According to harmonic transition-state theory on r2SCAN+rVV10//rev-vdW-DF2, the reaction SiH2Cl2* → SiHCl2* + H* on Co/Si-terminated CoSi(100) precovered with 0.6 iPr-dad per nm² (1.56 nm² cell, iPr-dad: 1,4-diisopropyl-1,4-diazabutadiene) (remark: the same calculation in rev-vdW-DF2 missed its lab check on clean surfaces' barriers; the slab's lower magnetic state isn't used) has a log10 of the backward rate constant in s⁻¹ (300 °C, per site at unit coverages) of 7.8 and a log10 of the reaction probability per collision from the gas (300 °C, if the layer doesn't block it) of 0.0.
According to harmonic transition-state theory on optB88-vdW//rev-vdW-DF2, the reaction Ir(MeCp)(chd)* + O* → Ir(cyclo[C(CH2)CHCHCHCH])(chd)* + OH* on Ir(111) (chd: 1,3-cyclohexadiene) (remark: the same calculation in rev-vdW-DF2 missed its lab check on barriers; an adsorbate's ring lies on the surface, and has nearly left its metal) has a log10 of the backward rate constant in s⁻¹ (300 °C, per site at unit coverages) of -15.3.
At the harmonic transition-state theory on rev-vdW-DF2 level, the reaction RhCl(CO)2* + AlH2* → Rh(CO)2* + AlH2Cl* on Rh(111) (remark: this method missed its lab check on barriers; a bond is so stretched that an adsorbate may be little more than its pieces; a ligand is bound by another atom than usual; the barrier may be far too high, as the path may not begin at the reactant's lowest pose; only an estimate, as no saddle converged; further bonds break past the saddle) shows a log10 of the backward rate constant in s⁻¹ (300 °C, per site at unit coverages) of 0.5.
At the harmonic transition-state theory on optB88-vdW//rev-vdW-DF2 level, the reaction HCl* + O* → OH* + Cl* on Al-terminated θ-CuAl2(001) precovered with 13.7 O per nm² (surface cell area 1.46 nm²) (remark: the same calculation in rev-vdW-DF2 missed its lab check on clean surfaces' barriers; the surface itself rearranges; the layer rearranges into a lower form than its reference; the layer has a lower arrangement that the search missed; the saddle has no imaginary mode on a rigid slab; the layer rearranges into a higher form than its reference, and a lower one may exist; may include a further rebuilding of the surface; may be too fast, as any rise to the separated fragments isn't counted) shows a log10 of the backward rate constant in s⁻¹ (300 °C, per site at unit coverages) of -8.6.
At the harmonic transition-state theory on optB88-vdW//rev-vdW-DF2 level, the Si<sub>2</sub>H<sub>6</sub>* → 2 SiH<sub>3</sub>* step on MoSi<sub>2</sub>(112) (tetragonal, Si-terminated) at an F precoverage of 16.9 atoms per nm² (surface cell area 1.24 nm²) (remark: the same calculation in rev-vdW-DF2 missed its lab check on clean surfaces' barriers; the surface itself rearranges; the layer rearranges into a higher form than its reference, and a lower one may exist; the layer has a lower arrangement that the search missed; may include a further rebuilding of the surface; only an estimate, as no saddle converged) shows a log10 of the backward rate constant in s⁻¹ (300 °C, per site at unit coverages) of -10.0.
According to harmonic transition-state theory on r2SCAN+rVV10//rev-vdW-DF2, the transfer of an hfac ligand from adsorbed AlH<sub>2</sub>(hfac) to the Cu(111) surface to leave adsorbed AlH<sub>2</sub> (hfac: hexafluoroacetylacetonate) (remark: the same calculation in rev-vdW-DF2 missed its lab check on barriers; DFT didn't follow the whole path) has a log10 of the backward rate constant in s⁻¹ (300 °C, per site at unit coverages) of 11.4 and a log10 of the reaction probability per collision from the gas (300 °C) of -2.8.
At the harmonic transition-state theory on RPBE//rev-vdW-DF2 level, the reaction Hf(N(CH3)2)4* → Hf(N(CH3)2)3* + N(CH3)2* on Si-terminated HfSi(210) (axes b < c < a) shows a log10 of the backward rate constant in s⁻¹ (300 °C, per site at unit coverages) of -0.9 and a log10 of the reaction probability per collision from the gas (300 °C) of -15.3.
At the harmonic transition-state theory on r2SCAN+rVV10//rev-vdW-DF2 level, the surface reaction TiCl<sub>4</sub>(ads) + SiI<sub>3</sub>(ads) → TiCl<sub>3</sub>(ads) + SiClI<sub>3</sub>(ads) on Si/Ti-terminated Ti<sub>5</sub>Si<sub>3</sub>(0001) (remark: the same calculation in rev-vdW-DF2 missed its lab check on barriers; run without spin, with rev-vdW-DF2's change with spin added; the program warned about an electronic state; an adsorbed state has a lower form, perhaps behind a barrier; a pose with a barely broken bond is lower; close to its periodic image, so may depend on the cell's size; a much lower path may exist; the path's real top is probably higher; only an estimate, as no saddle converged) shows a log10 of the backward rate constant in s⁻¹ (300 °C, per site at unit coverages) of 2.0.
According to harmonic transition-state theory on rev-vdW-DF2, the reaction MoH2Cp2* → MoH2(Cp)* + (Cp)* on Mo(110) (remark: this method missed its lab check on barriers; it probably has a faster way to split) has a log10 of the backward rate constant in s⁻¹ (300 °C, per site at unit coverages) of 7.8 and a log10 of the reaction probability per collision from the gas (300 °C) of 0.0.
At the harmonic transition-state theory on rev-vdW-DF2 level, MoN(CO)3* → Mo(CO)3* + N* on the Mo/N-terminated β-Mo2N(001) surface (remark: this method missed its lab check on barriers; a ligand is bound by another atom than usual) shows a log10 of the backward rate constant in s⁻¹ (300 °C, per site at unit coverages) of 7.5.
At the harmonic transition-state theory on optB88-vdW//rev-vdW-DF2 level, Si<sub>2</sub>H<sub>6</sub>* → SiH<sub>3</sub>SiH<sub>2</sub>* + H* on Ni/Si-terminated NiSi(111) with 1.3 iPr-amd per nm² (1.54 nm² cell, iPr-amd: N,N'-diisopropylacetamidinate) (remark: the same calculation in rev-vdW-DF2 missed its lab check on clean surfaces' barriers; the layer rearranges into a higher form than its reference, and a lower one may exist; the barrier may be far too high, as the top wasn't joined to the reactant; no saddle, as the path falls straight to the products) shows a log10 of the backward rate constant in s⁻¹ (300 °C, per site at unit coverages) of -1.7.
At the harmonic transition-state theory on RPBE//rev-vdW-DF2 level, the reaction Al(CH3)2Cl* + RuF5* → Al(CH3)2ClF* + RuF4* on the Al/Ru-terminated RuAl(110) surface (remark: an adsorbate has partly split; the path may rise further; only an estimate, as no saddle converged; further bonds break past the saddle) shows a log10 of the backward rate constant in s⁻¹ (300 °C, per site at unit coverages) of 2.4.
At the harmonic transition-state theory on rev-vdW-DF2 level, the reaction CpH* → (Cp)* + H* on Ni-terminated δ-Ni2Si(100) (axes b < a < c) precovered with 15.3 Si per nm² (surface cell area 1.05 nm²) (remark: this method missed its lab check on clean surfaces' barriers; the surface itself rearranges) shows a log10 of the backward rate constant in s⁻¹ (300 °C, per site at unit coverages) of 5.5.
At the harmonic transition-state theory on optB88-vdW//rev-vdW-DF2 level, the reaction Zn(Me-amd)(C2H5)* → Zn(C2H5)* + Me-amd* on Co(0001) (Me-amd: N,N'-dimethylacetamidinate) (remark: the same calculation in rev-vdW-DF2 missed its lab check on barriers; no saddle, as the path falls straight to the products; a reactant or product has no intact minimum) shows a log10 of the backward rate constant in s⁻¹ (300 °C, per site at unit coverages) of 6.9.
At the harmonic transition-state theory on r2SCAN+rVV10//rev-vdW-DF2 level, the reaction cyclo[CH(SiCl)CHCHCHCH]* → (Cp)* + SiCl* on Sc/Si-terminated ScSi(010) (axes c < a < b) (remark: the same calculation in rev-vdW-DF2 missed its lab check on barriers; a bond is so stretched that an adsorbate may be little more than its pieces; the path may rise further; only an estimate, as no saddle converged) shows a log10 of the backward rate constant in s⁻¹ (300 °C, per site at unit coverages) of -9.3.
At the harmonic transition-state theory on RPBE//rev-vdW-DF2 level, the elementary step SiF<sub>3</sub>N(CH<sub>3</sub>)<sub>2</sub>* + * → N(CH<sub>3</sub>)<sub>2</sub>* + SiF<sub>3</sub>* on Si-terminated Mo<sub>5</sub>Si<sub>3</sub>(110) (remark: DFT didn't follow the whole path) shows a log10 of the backward rate constant in s⁻¹ (300 °C, per site at unit coverages) of 2.9 and a log10 of the reaction probability per collision from the gas (300 °C) of -13.4.
At the harmonic transition-state theory on RPBE//rev-vdW-DF2 level, the reaction Ta(cyclo[CCHCHCHCH])(CO)4* → Ta(CO)4* + cyclo[CCHCHCHCH]* on N-terminated ε-TaN(10-11) shows a log10 of the backward rate constant in s⁻¹ (300 °C, per site at unit coverages) of -5.1.
At the harmonic transition-state theory on optB88-vdW//rev-vdW-DF2 level, the reaction Al(CH3)2(Cp)* → Al(CH3)2* + (Cp)* on Al-terminated NiAl(100) (remark: the same calculation in rev-vdW-DF2 missed its lab check on barriers; no saddle was found on the path) shows a log10 of the backward rate constant in s⁻¹ (300 °C, per site at unit coverages) of 7.4 and a log10 of the reaction probability per collision from the gas (300 °C) of 0.0.
At the harmonic transition-state theory on RPBE//rev-vdW-DF2 level, SiH<sub>3</sub>CH<sub>3</sub>* dissociation into SiH<sub>2</sub>CH<sub>3</sub>* and H* on Si-terminated NbSi<sub>2</sub>(10-12) with 5.2 preadsorbed I atoms per nm² (surface cell area 1.53 nm²) (remark: the layer rearranges into a higher form than its reference, and a lower one may exist; the surface itself rearranges) shows a log10 of the backward rate constant in s⁻¹ (300 °C, per site at unit coverages) of 9.2.
At the harmonic transition-state theory on r2SCAN+rVV10//rev-vdW-DF2 level, Al(N(CH<sub>3</sub>)<sub>2</sub>)2(C5H5)* → Al(N(CH<sub>3</sub>)<sub>2</sub>)(C5H5)* + N(CH<sub>3</sub>)<sub>2</sub>* on CoAl(110) (Al/Co termination) (remark: the same calculation in rev-vdW-DF2 missed its lab check on barriers; an adsorbate's ring lies on the surface, and has nearly left its metal; the slab's lower magnetic state isn't used) shows a log10 of the backward rate constant in s⁻¹ (300 °C, per site at unit coverages) of 5.5.
At the harmonic transition-state theory on RPBE//rev-vdW-DF2 level, adsorbed OH splitting into H* and O* on the Al/Rh-terminated RhAl (110) facet precovered with 8.9 O per nm² (surface cell area 1.01 nm²) (remark: the surface itself rearranges; the layer rearranges into a higher form than its reference, and a lower one may exist; the barrier may be too high, as the path starts above the reactants' lowest state; may include a further rebuilding of the surface) shows a log10 of the backward rate constant in s⁻¹ (300 °C, per site at unit coverages) of 4.9.
At the harmonic transition-state theory on optB88-vdW//rev-vdW-DF2 level, bond scission in SiH<sub>3</sub>Cl* giving SiH<sub>3</sub>* + Cl* on Si-terminated tetragonal WSi<sub>2</sub>(112) after adsorption of an additional 14.5 Si atoms nm⁻² (surface cell area 1.24 nm²) (remark: the same calculation in rev-vdW-DF2 missed its lab check on clean surfaces' barriers; the surface itself rearranges; the search may have missed a lower arrangement of the layer) shows a log10 of the backward rate constant in s⁻¹ (300 °C, per site at unit coverages) of -7.9.
At the harmonic transition-state theory on RPBE//rev-vdW-DF2 level, the reaction Al(C2H5)2(EtCp)* → Al(C2H5)2* + (EtCp)* on Al-terminated Ni2Al3(10-11) shows a log10 of the backward rate constant in s⁻¹ (300 °C, per site at unit coverages) of 8.6 and a log10 of the reaction probability per collision from the gas (300 °C) of -1.7.
According to harmonic transition-state theory on rev-vdW-DF2, SiBr<sub>3</sub>N(CH<sub>3</sub>)<sub>2</sub>(ads) → SiBr<sub>2</sub>N(CH<sub>3</sub>)<sub>2</sub>(ads) + Br(ads) on C54-TiSi<sub>2</sub>(131) (Si/Ti termination, a < b < c) (remark: this method missed its lab check on barriers; a bond is so stretched that an adsorbate may be little more than its pieces; no saddle was found on the path) has a log10 of the backward rate constant in s⁻¹ (300 °C, per site at unit coverages) of -10.1.